When Hf₃NbAg₄Ge₈ (I4mm) is calculated with HSE06 (remark: doubtful: it includes the strain energy of another functional's geometry), the energy of mixing ΔE_mix (reference states: HfAgGe₂ and NbAgGe₂, both in space group P4/nmm) is -2.565 meV per atom.